Within ωB97X-D3(BJ), gaseous SiH3(hfac)⁻ (doublet, anion of: (hexafluoroacetylacetonato)silane) is found to have a smallest H-Si-O angle of 83 degrees, a largest H-Si-O angle of 176 degrees and a O-Si-O angle of 90 degrees.